Within hybrid DFT (HSE06), TiMo [Cmm2] (remark: doubtful: it includes the strain energy of another functional's geometry) is found to have an energy of formation of 0.01 eV/atom.
ZnMgS$_2$ [I4$_1$/amd] was studied in MS2 (remark: doubtful: it includes the strain energy of another functional's geometry), where its energy of formation equals -1.03 eV/atom.
Within MACE-MPA-0+D3(BJ) (machine-learned potential), SnTi$_2$PbO$_6$ [R3m] is found to have an energy of formation of -2.50 eV/atom.
Sn$_3$TeSe$_8$ [R$\bar{3}$m] was studied in r2SCAN-L (remark: doubtful: it includes the strain energy of another functional's geometry), where its energy of formation equals -0.29 eV/atom.
Pd$_4$PtNiMg$_6$ [I4/mmm] was studied in r2SCAN+rVV10, where its energy of formation equals -0.63 eV/atom.
Fe$_6$WMoSi$_4$ [I4/mmm] was studied in SCAN (remark: doubtful: it includes the strain energy of another functional's geometry), where its energy of formation equals -0.25 eV/atom.
KCuAgBiCl6 [R3] was studied in MS2 (remark: doubtful: it includes the strain energy of another functional's geometry), where its energy of formation equals -0.99 eV/atom.
Within r2SCAN+D3(BJ)-ATM, TiIrHgAl [F-43m] is found to have an energy of formation of -0.38 eV/atom.
Sn$_2$Au [R$\bar{3}$m] was studied in DFT-PBEsol, where its energy of formation equals -0.15 eV/atom. In the lab, Sn2Au (ε, Pbca) shows a formation enthalpy of -42.43 kJ/mol, or -0.1466 eV/atom (273 K).
AlCuPt$_2$ [P4/mmm] was studied in MACE-MPA-0 (machine-learned potential), where its energy of formation equals -0.71 eV/atom.
Pt$_3$BaO$_6$ [Cmmm] was studied in DFT (r2SCAN), where its energy of formation equals -1.09 eV/atom.
Within hybrid DFT (HSE06), Sn5PbC4Ge2 [P1] is found to have an energy of formation of 0.79 eV/atom.
Within hybrid DFT (HSE06), Cs2RbTlF4 [P2/m] is found to have an energy of formation of -2.45 eV/atom.
MgNbPd6 [P4/mmm] was studied in hybrid DFT (HSE06), where its energy of formation equals -0.66 eV/atom.
Ga$_5$P$_3$As$_2$ [Imm2] was studied in DFT (r2SCAN), where its energy of formation equals -0.49 eV/atom.
Within hybrid DFT (HSE06), TaZn7 [Fm-3m] (remark: doubtful: it includes the strain energy of another functional's geometry) is found to have an energy of formation of 0.00 eV/atom.
Na2ZrF6 [P-62m] was studied in DFT-PBEsol, where its energy of formation equals -3.35 eV/atom.
Within PET-OMAD-S (machine-learned potential), Rh2InSn [P4/mmm] is found to have an energy of formation of -0.42 eV/atom.
Within hybrid DFT (HSE06), InYSe$_2$ [R3m] is found to have an energy of formation of -1.46 eV/atom.
Within mBEEF, MgTiF6 [C2/m] (remark: doubtful) is found to have an energy of formation of -3.75 eV/atom.
Within DFT (LDA), Au$_9$Pd$_2$Li [P$\bar{3}$m1] (remark: doubtful: it includes the strain energy of another functional's geometry) is found to have an energy of formation of -0.15 eV/atom.
Within BLYP, Ga$_4$Se$_2$TeS$_3$ [P1] (remark: doubtful: it includes the strain energy of another functional's geometry) is found to have an energy of formation of -0.52 eV/atom.
BiSr$_2$Br$_2$ [I4/mmm] was studied in AM05 (remark: doubtful: it includes the strain energy of another functional's geometry), where its energy of formation equals -1.35 eV/atom.
Within DFT (LDA), MoNiCu2 [P4mm] is found to have an energy of formation of 0.04 eV/atom.